Simulation summary

monoclinic Sr5Pt2Ga5 (space group C2/m, No. 12) by DFT-r2SCAN => orbital-resolved DOS at EF for Sr 4d (eV⁻¹ per Sr atom) 0.62, orbital-resolved DOS at EF for Pt 5d (eV⁻¹ per Pt atom) 0.31, orbital-resolved DOS at EF for Ga 4s (eV⁻¹ per Ga atom) 0.043, orbital-resolved DOS at EF for Ga 4p (eV⁻¹ per Ga atom) 1.18
orthorhombic Sc4CoPt3 (space group Pmmm, No. 47) by DFT-r2SCAN => mean Sc Bader volume 10.3 Å3, mean Co Bader volume 20.0 Å3, mean Pt Bader volume 25.7 Å3
monoclinic Ta6W (space group C2/m, No. 12) by DFT-r2SCAN => absorption cross section per particle volume (C_abs/V) for a small sphere immersed in water, 400 to 700 nm 16 μm²/μm³, absorption cross section per particle volume (C_abs/V) for a small sphere immersed in water, 700 to 1350 nm 5.3 μm²/μm³
AlGePo (space group R-3m) by r²SCAN+rVV10 => Al 3p PDOS per atom integrated over occupied states 1.8, centroid of the occupied Al 3p PDOS (E_VBM = 0) -4.65 eV, Ge 4s PDOS per atom integrated over occupied states 1.3, centroid of the occupied Ge 4s PDOS (E_VBM = 0) -8.98 eV, Ge 4p PDOS per atom integrated over occupied states 2.8, centroid of the occupied Ge 4p PDOS (E_VBM = 0) -3.20 eV
C13H16O2 (space group P21) by r²SCAN+rVV10 shifted to the HSE06 gap => long-wavelength limit of the optical refractive index n∞ 1.66, ε_inf 2.75, index of refraction n for 589 nm light 1.68, zero-frequency electronic birefringence Δn(0) 0.140, Δn(589 nm) 0.162, reciprocal dispersive power 41
tetragonal MgCdSe2 (space group P-4m2, No. 115) by r²SCAN+rVV10 => average Mg Bader charge 1.65 e, average Cd Bader charge 0.81 e, average Se Bader charge -1.23 e
rhombohedral Zn6P5 (space group R-3c, No. 167) by DFT-r2SCAN => Zn-site Vzz -4.59 ×10²¹ V/m², Zn-site field-gradient asymmetry parameter 0.13, Zn NQCC (absolute value) 13.6 MHz, max. NQR freq. (Zn) 4.05 MHz
Tl2MnScO6 (space group P1) by DFT-r2SCAN => highest spin moment in any atom-centred sphere 3.22 μB
monoclinic MgGa5 (space group C2/m, No. 12) by DFT-r2SCAN => Mg-site Vzz 0.77 ×10²¹ V/m², Mg-site field-gradient asymmetry parameter 0.71, Mg NQCC (absolute value) 3.69 MHz, max. NQR freq. (Mg) 1.02 MHz
RbNaCaCl4 (space group Imma) by r²SCAN+rVV10 => distance between the nearest calcium and chlorine atoms 2.73 Å, distance between the nearest sodium and chlorine atoms 2.82 Å, distance between the nearest rubidium and chlorine atoms 3.06 Å
monoclinic Au2In2Se3S (space group C2, No. 5) by r²SCAN+rVV10 => m*_DOS (electrons) 0.67 m₀, conduction-band effective DOS at 300 K 1.4e+19 per cm³, energy separation between the two lowest conduction bands 0.65 eV, effective hole mass 1.3 m₀, density of states effective mass of holes 4.6 m₀, hole effective density of states (Nv) at 300 K 2.5e+20 per cm³
orthorhombic CuBrCl (space group Cmc21, No. 36) by r²SCAN+rVV10 => hole effective mass along the a axis 3.1 m₀, c-axis hole mass mh,c 3.8 m₀, hole effective mass along the b axis 45 m₀
tetragonal Ti3MnFe4 (space group P4/mmm, No. 123) by DFT-r2SCAN => bare intraband plasma frequency ħω_p 3.96 eV, minimum Drude plasma frequency over polarization directions 3.31 eV, lowest plasmon energy ħω_pl 15.04 eV, solar absorptivity of the opaque material 43 %, daylight transmittance of a 10 nm film 26 %, width of the energy range where the principal components of Re ε differ in sign 0.00 eV
triclinic AgTcO4F (space group P-1, No. 2) by r²SCAN+rVV10 => distance between the nearest technetium and oxygen atoms 1.69 Å, distance between the nearest silver and fluorine atoms 2.09 Å
tetragonal NbMn2Ga5 (space group I4/mmm, No. 139) by DFT-r2SCAN => Nb 4d PDOS per atom integrated over occupied states 4.5, occupied Nb 4d band center relative to the Fermi level -2.85 eV, Mn 3d PDOS per atom integrated over occupied states 5.8, occupied Mn 3d band center relative to the Fermi level -2.56 eV, Ga 4s PDOS per atom integrated over occupied states 1.0, occupied Ga 4s band center relative to the Fermi level -7.45 eV
tetragonal Ni2N (space group P4/mmm, No. 123) by DFT-r2SCAN => density of states at the Fermi level 0.66 per eV per atom